| formula | space group | system | theory | remark | result |
|---|---|---|---|---|---|
| silicon carbide (SiC) | No. 186 | Ga_Si at the Si core of the basal-plane 90° Shockley partial dislocation, 4H polytype, Burgers vector 1/3⟨1-100⟩, line along ⟨11-20⟩, glide plane (0001), core structure: glide set, with the single-period reconstruction, one defect per 12.3 Å of line | HSE06 on r2SCAN geometries | the same calculation in r2SCAN missed its lab check in Si | defect–dislocation interaction energy at defect charge q = -1, with attraction counted as positive 0.46 eV |
| indium phosphide (InP) | No. 216 | Si substituting for P at the P-core 60° perfect dislocation, Burgers vector 1/2⟨110⟩, line along ⟨110⟩, glide plane (111), core structure: glide set, with a 5/7 ring and a single period, one defect per 16.7 Å of line | HSE06 on r2SCAN geometries | the same calculation in r2SCAN missed its lab check in Si; includes the potential of a charged line, which depends on the cell | E_bind to the dislocation, positive when bound, E_F at 63% of E_g from the valence band maximum, q_core = +1 and q_bulk = -1 1.41 eV |
| tungsten (W) | No. 229 | rhodium replacing tungsten at the 71-degree mixed (1/2)⟨111⟩ dislocation, Burgers vector b = 1/2⟨111⟩, ξ = ⟨111⟩, glide on (110), linear defect density of 1 per 8.2 Å | RPBE on PBEsol geometries | the same calculation in r2SCAN missed its lab check | E_b to the dislocation, positive if attractive 1.18 eV |
| silicon (Si) | No. 227 | aluminum replacing silicon at the Shockley partial of 90° character, Burgers vector 1/6⟨112⟩, line along ⟨110⟩, glide plane (111), core structure: glide set, with the single-period reconstruction, one defect per 15.4 Å of line | dielectric-dependent r2SCAN hybrid on r2SCAN geometries | the same calculation in r2SCAN missed its lab check | defect–dislocation interaction energy at defect charge q = -1, with attraction counted as positive 0.48 eV |
| gallium nitride (GaN) | No. 186 | Y replacing Ga at a mixed edge–screw threading dislocation with an a+c Burgers vector, 1/3⟨11-23⟩ dislocation on (11̄00), line parallel to [0001], energetically preferred core among those found, defect–defect distance along the line 10.4 Å | HSE06 on r2SCAN geometries | the same calculation in r2SCAN missed its lab check in Si; may not be converged with the cell's size | defect–dislocation interaction energy at defect charge q = 0, with attraction counted as positive 2.27 eV |
| GaAs | F-43m | interstitial O at the perfect screw dislocation, Burgers vector 1/2⟨110⟩, line along ⟨110⟩, core structure: glide set, reconstructed with a double period, one defect per 16.0 Å of line | r2SCAN | this method missed its lab check in Si | defect–dislocation binding energy at E_F = E_V + 0.14 eV, positive for attraction 2.21 eV; defect–dislocation binding energy at E_F = E_V + 0.79 eV, positive for attraction 2.21 eV |
| ZnS | F-43m | Li on Zn's site at the Zn core of the 30° Shockley partial, Burgers vector 1/6⟨112⟩, line along ⟨110⟩, glide plane (111), core structure: glide set, unreconstructed, one defect per 15.2 Å of line | r2SCAN | this method missed its lab check in Si; includes the potential of a charged line, which depends on the cell | defect–dislocation interaction energy at defect charge q = -1, with attraction counted as positive 0.87 eV |
| zinc oxide (ZnO) | No. 186 | Al replacing Zn at a mixed edge–screw threading dislocation with an a+c Burgers vector, 1/3⟨11-23⟩ dislocation on (11̄00), line parallel to [0001], energetically preferred core among those found, defect–defect distance along the line 10.4 Å | r2SCAN | this method missed its lab check in Si; the core shifts or is rebuilt, so it depends on the defects' spacing; may not be converged with the cell's size | defect–dislocation interaction energy at defect charge q = +1, with attraction counted as positive 0.42 eV |
| aluminum nitride (AlN) | No. 186 | interstitial N at the threading mixed (a+c) dislocation, 1/3⟨11-23⟩ dislocation on (11̄00), line parallel to [0001], energetically preferred core among those found, defect–defect distance along the line 10.0 Å | r2SCAN | this method missed its lab check in Si; the core shifts or is rebuilt, so it depends on the defects' spacing; may not be converged with the cell's size | defect–dislocation interaction energy at defect charge q = -1, with attraction counted as positive 4.76 eV; defect–dislocation interaction energy at defect charge q = +1, with attraction counted as positive 3.73 eV; defect–dislocation interaction energy at defect charge q = 0, with attraction counted as positive 4.13 eV; defect–dislocation interaction energy at defect charge q = -3, with attraction counted as positive 6.82 eV |
| tantalum (Ta) | No. 229 | Ta-site Nb at an edge dislocation with b ∥ ⟨100⟩, b = ⟨100⟩, line direction ⟨011⟩, slip plane (011), defect spacing of 9.3 Å along the line | r2SCAN on PBEsol geometries | this method missed its lab check | E_b to the dislocation, positive if attractive 0.11 eV |
| Ge | Fd-3m | Te on Ge's site at the 90° Shockley partial, Burgers vector 1/6⟨112⟩, line along ⟨110⟩, glide plane (111), core structure: glide set, with the double-period reconstruction, one defect per 16.1 Å of line | dielectric-dependent r2SCAN hybrid on r2SCAN geometries | the same calculation in r2SCAN missed its lab check in Si; an electronic state is unsure | binding energy to the dislocation (positive = attractive) for a mid-gap Fermi level, charge state +1 at the core and +2 in the bulk 0.80 eV |
| C | Fd-3m | interstitial H at the Lomer edge dislocation, Burgers vector 1/2⟨110⟩, line along ⟨110⟩, glide plane (001), core structure: 5/7 ring, one defect per 10.1 Å of line | r2SCAN | this method missed its lab check in Si; the crystal between the cell's cores is strongly sheared | defect–dislocation binding energy at E_F = E_V + 0.05 eV, positive for attraction 3.22 eV; defect–dislocation binding energy at E_F = E_V + 3.5 eV, positive for attraction 4.84 eV |